First-principles data

Q: What does DFT-r2SCAN give for a Ta substitutional on Y (next to 10 Ga and 3 Ni) in Y$_{2}$RuNiGa$_{4}$ (space group Amm2, #38) (1-in-8 replacement)?
A: The energy of substitution is 1.9 eV.

Task: estimate the DFT (LDA) result for a Sn substitutional on In in PdCu$_{4}$In (space group F$\bar{4}$3m, #216) (1-in-4 replacement) (remark: doubtful: it includes the strain energy of another functional's geometry).
Answer: energy of substitution 0.1 eV

Task: estimate the SevenNet-l3i5 (machine-learned potential) result for a Cd substitutional on Li in LiCaSb (space group Pnma, #62) (1-in-8 replacement).
Answer: energy of substitution 0.9 eV

Q: What does r2SCAN+rVV10 give for V substituting for Ti in TiSe2O6 (space group R3) (1 in 4) (remark: doubtful: it includes the strain energy of another functional's geometry)?
A: The energy of substitution is 2.7 eV.

Q: What does r2SCAN+rVV10 give for Ti substituting for Fe in LiFeW2O8 (space group C2/c) (1 in 4) (remark: not the ground state; doubtful: it includes the strain energy of another functional's geometry)?
A: The energy of substitution is -4.7 eV.

Q: What does BEEF-vdW give for a S substitutional on F in a sheet of uranium difluoride dioxide (UO$_{2}$F$_{2}$) (1-in-14 replacement) (remark: doubtful: it includes the strain energy of another functional's geometry)?
A: The energy of substitution is 5.5 eV.

Task: estimate the DFT-PBEsol result for a Mn substitutional on In in w-indium mononitride (1-in-18 replacement).
Answer: energy of substitution 0.6 eV

Task: estimate the PET-OMat-S (machine-learned potential) result for an As substitutional on Se (site 3 of 6) in NbWMoSe$_{6}$ (space group Cm, #8) (1-in-18 replacement) (remark: doubtful: it includes the strain energy of another functional's geometry).
Answer: energy of substitution 1.5 eV